Calculated properties

compound & method & remark & result \\
\hline
single Ni atom adsorbed on clean ZrN(100) & transition-state theory on r²SCAN+rVV10 & this method missed its lab check on barriers; the program warned about an electronic state & hop frequency per pathway in the easiest direction at 25 °C 0.053 s⁻¹; hop frequency per pathway in the easiest direction at 100 °C 28 s⁻¹; hop frequency per pathway in the easiest direction at 250 °C 35000 s⁻¹; hop frequency per pathway in the easiest direction at 400 °C 1.9e+06 s⁻¹ \\
a single Cu adatom on Ru(0001) with a quarter monolayer of N & transition-state theory on PBEsol & not checked against measurements; the added element's arrangement is assumed; the prefactor is assumed, and may be tenfold off & hop frequency per pathway in the easiest direction at 25 °C 1.2e+10 s⁻¹; hop frequency per pathway in the easiest direction at 100 °C 5.4e+10 s⁻¹; hop frequency per pathway in the easiest direction at 250 °C 3.1e+11 s⁻¹ \\
a single Ag adatom on Al(111) under 1.5% of biaxial tension & transition-state theory on PBEsol with r²SCAN+rVV10's prefactor & not checked against measurements; only a scale, as the barrier is under 3 kT & hop frequency per pathway in the easiest direction at 25 °C 1.3e+11 s⁻¹; hop frequency per pathway in the easiest direction at 100 °C 2.2e+11 s⁻¹; hop frequency per pathway in the easiest direction at 250 °C 3.7e+11 s⁻¹; hop frequency per pathway in the easiest direction at 400 °C 5e+11 s⁻¹ \\
isolated Mn adatom on F-passivated Si(111) with one F per top-layer Si atom & transition-state theory on HSE06//r²SCAN+rVV10 with r²SCAN+rVV10's prefactor & the same calculation in r2SCAN+rVV10 missed its lab check on barriers; the program warned about an electronic state; functionals disagree on its spin; an idealized termination; only a scale, as the barrier is under 3 kT & hop frequency per pathway in the easiest direction at 250 °C 1.3e+11 s⁻¹; hop frequency per pathway in the easiest direction at 400 °C 2.4e+11 s⁻¹ \\
single Ru adatom on one layer of pseudomorphic Cu on Pt(111) & transition-state theory on r²SCAN+rVV10 & not checked against measurements; the search for paths was incomplete; the adatom is metastable, as it's lower once it enters or rearranges the surface; it's partly embedded in the top layer; functionals disagree on its spin; the added element's arrangement is assumed & hop frequency per pathway in the easiest direction at 25 °C 4.6e+09 s⁻¹; hop frequency per pathway in the easiest direction at 100 °C 1.8e+10 s⁻¹; hop frequency per pathway in the easiest direction at 250 °C 8.2e+10 s⁻¹ \\
a single Ge adatom on bare wurtzite ZnO(10-10) & transition-state theory on PBEsol with r²SCAN+rVV10's prefactor & the same calculation in r2SCAN+rVV10 missed its lab check on barriers; the adatom is metastable, as it's lower once it enters or rearranges the surface; the prefactor is assumed, and may be tenfold off; only a scale, as the barrier is under 3 kT & hop frequency per pathway in the easiest direction at 400 °C 1.8e+11 s⁻¹ \\
single Pd atom adsorbed on Au(111) & transition-state theory on RPBE with r²SCAN+rVV10's prefactor & the same calculation in r2SCAN+rVV10 missed its lab check on barriers & hop frequency per pathway in the easiest direction at 25 °C 3.8e+10 s⁻¹; hop frequency per pathway in the easiest direction at 100 °C 8.7e+10 s⁻¹ \\
Ag adatom on single-layer 1T-ZrS$_{2}$ & transition-state theory on r²SCAN+rVV10 & this method missed its lab check on barriers; may depend on the cell and k-mesh; only a scale, as the barrier is under 3 kT & hop frequency per pathway in the easiest direction at 400 °C 9.8e+10 s⁻¹ \\